Computed values

We ran MS-PBEl on Sr2ScCuO6 (Fm-3m, no. 225) and found that its volume per atom is 12.4 Å³ per atom.

When a 2D sheet of Hf3PtS8 (P2/m, no. 10) (thickness of 2 layers) is calculated with rVV10, the ionisation energy is 6.38 eV.

When AgCd2InSe4 (Fmm2, no. 42) is calculated with PET-OMat-S (machine-learned potential), the volume per atom is 29.5 Å³ per atom.

We ran DFT-LDA on bismuth replacing tungsten (BiW) in tungsten diphosphide (WP2) (Cmc21, no. 36) (1 of 12 replaced) (remark: doubtful: it includes the strain energy of another functional's geometry) and found that its substitution energy is 5.60 eV.

We ran BEEF-vdW on a neutral vacancy on the zinc sublattice (VZn) (site 2 of 3) in MgAu6Zn5 (C2/m, no. 12) (24-site supercell) (remark: doubtful) and found that its near-Fermi-level density of states (DOS, window half-width ≈ 0.4 eV) is 0.250 states/eV per atom.

When the (010) facet of WMoGeSi3 (Cmcm, no. 63) (11.9-Å-thick slab) is calculated with HISS, the theoretical electronic band gap is 0.00 eV.

We ran mBEEF on W substituting for Sn in alpha-PbO2-type SnO2 (Pbcn) (1 in 8) and found that its net magnetic moment of the simulation cell (spin only) is 1.969 Bohr magnetons.

When molybdenum replacing niobium (MoNb) in wolframite indium orthoniobate (1 of 4 replaced) is calculated with OFR2 (remark: doubtful: it includes the strain energy of another functional's geometry), the substitution energy is 3.22 eV.

When a neutral vacancy on the scandium sublattice (VSc) (site 1 of 2) in MgSc4In3 (Pmma, no. 51) (32-site supercell) is calculated with GGA-PBEsol, the near-Fermi-level density of states (DOS, window half-width ≈ 0.4 eV) is 0.841 states/eV per atom.

When gold replacing aluminum (AuAl) (site 3 of 3) in aluminium tetraoxycarbide (Al4CO4) (Cmc21, no. 36) (1 of 24 replaced) is calculated with r2SCAN meta-GGA, the theoretical largest spacing between adjacent energy levels near the Fermi level is 3.125 eV and the theoretical electronic gap between occupied and empty levels is 0.744 eV.

When a neutral vacancy on the palladium sublattice (VPd) (9-fold site) in CaPd4Al6 (P-6m2, no. 187) (33-site supercell) is calculated with HISS, the near-Fermi-level density of states (DOS, window half-width ≈ 0.4 eV) is 0.278 states/eV per atom.

We ran GGA-PBEsol on a neutral La interstitial in La2Ni4P3 (I-4m2) (36-atom cell, from the pure elements) and found that its formation energy E_f is 1.73 eV.

When Au8Ag3In2 (Cmmm, no. 65) is calculated with r2SCAN meta-GGA, the lowest zone-center optical phonon frequency (negative if imaginary) is 38.45 cm⁻¹.

When Sb substituting for Sn (site 1 of 2) in HfZrSn2Se8 (P3m1) (1 in 6) is calculated with r2SCAN+D3(BJ), the substitution energy is 0.88 eV.

When the (10-11) surface of UB2 (P6/mmm) (11.0 Å film) is calculated with HSE06 hybrid DFT (remark: doubtful: it includes the strain energy of another functional's geometry), the γ_surf is 2.82 J/m^2.

We ran OFR2 on a neutral As-on-Se antisite in La4BiAs2Se (P2/m) (32-atom cell, from the pure elements) (remark: doubtful: it includes the strain energy of another functional's geometry) and found that its formation energy E_f is 0.99 eV.